First-principles data

one Cl atom on free-standing monolayer 1H-MoS2 with O in place of one S of the upper face
functional: RPBE-D3(0) on r2SCAN+rVV10 geometries
remark: r2SCAN+rVV10 missed the one such barrier measured; bonds of the sheet break open; new bonds form within the sheet; the atom probably desorbs more easily than it passes; partly strain, at r2SCAN+rVV10's lattice constant
barrier to pass through the sheet from where it lands (from above): 7.46 eV
barrier to pass through the sheet from where it lands (from below): 7.46 eV

lone calcium atom on a free-standing one-layer 1H-NbS₂ membrane with one missing S atom in the top face
functional: rev-vdW-DF2
remark: not checked against measurements
barrier to pass through the sheet from where it lands (from above): 3.95 eV
barrier to pass through the sheet from where it lands (from below): 3.95 eV

single Pb atom on free-standing ML 1T-HfSe₂ with a top-bottom Se vacancy pair at the shortest possible separation
functional: r2SCAN+rVV10
remark: not checked against measurements; may not be converged; the empty opening is metastable; leaving the opening costs more
barrier to pass through the sheet from where it lands: 0.39 eV

lone chromium (Cr) atom on free-standing pristine graphene, lattice stretched 2% in both in-plane directions
functional: rev-vdW-DF2 on r2SCAN+rVV10 geometries
remark: not checked against measurements; assumes that the spin changes freely
barrier to pass through the sheet from where it lands: 7.00 eV